## AlO (Imm2, No. 44)
DFT (PBEsol) results
mean atomic volume: 15 Å³ per atom

## Mo2InGaO8 (Imm2, No. 44), pressurized to 5 GPa
MN15-L results
net magnetic moment μ: 0.2 μB per atom

## NiCu4Ag2In2 (C2/m, No. 12)
DFT (PBEsol) results
mean atomic volume: 14 Å³ per atom

## ordered Sn0.1Ge0.9 (I-4m2, No. 119)
vdW-DF-cx results
DOS within ~0.2 eV of E_F: 0.025 states/eV per atom

## PbGe2Br6 (C2/m, No. 12)
DFT-LDA results
strong-absorption edge at α = 10 × 10⁴ cm⁻¹: 3.081 eV
reflectance at 589 nm: 23.66 %
optical constant n at 589 nm: 2.894
extinction coefficient k at 589 nm: 0.007
optical constant n at 193 nm: 0.656
extinction coefficient k at 193 nm: 1.911

## SrPbHfNbO6 (P4/nmm, No. 129)
MACE-MPA-0 (machine-learned potential) results
remark: without LO-TO splitting
highest phonon wavenumber at q = 0 (without LO–TO splitting): 722 cm⁻¹

## Ni3C (Pnma)
r2SCAN meta-GGA results
mean atomic volume: 9 Å³ per atom

## SiSb4Te7 (P-3m1, No. 164)
rev-vdW-DF2 results
bulk modulus B_0: 36 GPa

## HgPbS (P3m1, No. 156)
v2-sregTM results
median photon energy hν for optical transitions: 2.773 eV

## NbZn2In (P4/mmm, No. 123)
PET-MAD-S 1.6 (machine-learned potential) results
mean atomic volume: 17 Å³ per atom

## SmTi2AlN (P4/mmm, No. 123), pressurized to 3 GPa
DFT (PBEsol) results
(V − V_0)/V_0: -2.408 %

## Ca2Zn4S5Te (P3, No. 143)
DFT (PBEsol) results
hole effective mass m_h* harmonically averaged over directions: 0.586 m0